DFT results

Calculations on conversion of the ring species cyclo[CH(SiI)CHCHCHCH]* to cyclo[CH(Si)CHCHCHCH]* with release of I* onto Co/Si-terminated CoSi(100) with harmonic transition-state theory on r²SCAN+rVV10//rev-vdW-DF2 (remark: the same calculation in rev-vdW-DF2 missed its lab check on barriers; the slab's lower magnetic state isn't used) yield a log10 of the forward rate coefficient in s⁻¹ at 200 °C of 4.3, a log10 of the forward rate coefficient in s⁻¹ at 300 °C of 5.9, a log10 of the forward rate coefficient in s⁻¹ at 400 °C of 7.1 and a log₁₀(k_−1/s⁻¹), reverse step, per site with θ = 1 for each reacting adsorbate, T = 300 °C of 8.7.

Calculations on MoOF4* → MoF4* + O* on Mo(110) precovered with 8.0 O/nm² (1.12 nm² of surface per periodic cell) with rev-vdW-DF2 (remark: this method missed its lab check on clean surfaces' barriers; the layer rearranges into a higher form than its reference, and a lower one may exist) yield a reaction barrier measured from the adsorbed reactant of 0.04 eV, a transition-state energy relative to the separately adsorbed products of 0.73 eV, an apparent activation energy relative to the gas-phase reactant of -2.26 eV and a difference in gas-referenced transition-state energy between the covered and clean surfaces (covered − clean) of 1.22 eV.

With DFT (r2SCAN), we obtain for an O atom (bonded to 2 In and 1 Ga; 3.33 Å from the defect) at an O vacancy holding one H (charge +1; as H on metal; the missing O was bonded to 1 In, 1 Ga and 2 Zn; nearest metals Ga at 1.9 Å, Zn at 2.0 Å, In at 2.3 Å, Zn at 2.6 Å and Ga at 3.5 Å) in low-density a-InGaZnO4 (ρ = 5.53 g/cm³) (remark: not checked against measurements; a learned potential made the glass; without the cell's charged background, about 0.2 eV higher per unit of positive charge; with the core hole its sign may differ) an initial-state chemical shift of the O 1s binding energy from its mean in the defect-free film of 0.03 eV and an initial-state contribution to the O 1s binding energy shift, referenced to the same atom with no defect present of 0.06 eV.

Calculations on MoCl5 adsorbed on a full inhibitor layer of isopropanol (bound by iPrOH → C3H7O* + ½ H2; 4.0 per nm²) on clean (110) facet of W (cell footprint 1.48 nm²) with transition-state theory on optB88-vdW//r²SCAN+rVV10 (remark: not checked against measurements; the inhibitors move aside, over an unknown barrier; with estimated vibrations) yield an Arrhenius activation energy for molecular desorption (400 °C) of 4.09 eV, a 250 °C rate constant for desorption as the intact molecule, as log10(k/s⁻¹) of -20.7, a 400 °C rate constant for desorption as the intact molecule, as log10(k/s⁻¹) of -11.9 and a 550 °C rate constant for desorption as the intact molecule, as log10(k/s⁻¹) of -6.4.

Calculations on yttrium-doped wurtzite AlN (4.17% of cation sites) (fully relaxed, single Al46Y2N48 SQS) with r²SCAN+rVV10 yield an ε_11^S (static, ⊥ c) of 8.12 and a static k value along c at fixed strain of 9.63.

With rev-vdW-DF2//r²SCAN+rVV10, we obtain for the reaction [C11H19O2]* + Ru(EtCp)2 → EtCp* + [C11H19O2]Ru(EtCp) (Ru(EtCp)2 = bis(ethylcyclopentadienyl)ruthenium) at a full inhibitor layer of 2,2,6,6-tetramethyl-3,5-heptanedione (enol) (bound by Hthd + NH2* → C11H19O2* + NH3; 1.7 per nm²) on amorphous Si3N4, surface groups: 4.3 NH2/nm² + 4.3 NH/nm² (cell footprint 1.16 nm²) (remark: not checked against measurements; from a constrained structure, not a true saddle; its edge-sharing tetrahedra may be unusually reactive; one patch of a glass that a learned potential made; the slab has a lower form) an apparent activation energy relative to the separated reactants of 9.81 eV and an activation energy E_a referenced to the adsorbed state of 10.54 eV.

Calculations on H_i at the (10-10) IDB* in AlN (P63mc) (charge state +1) with HSE06 on r²SCAN geometries (remark: not checked against measurements) yield an E_seg at the most favorable fault site, negative for attraction to the fault of -0.512 eV.

Calculations on gaseous IrMeF3 (name: trifluoro(methyl)iridium) with ωB97M-V//ωB97X-D3(BJ) (remark: a ground state's spin is unsure) yield a ground-state 2S + 1 value of 4.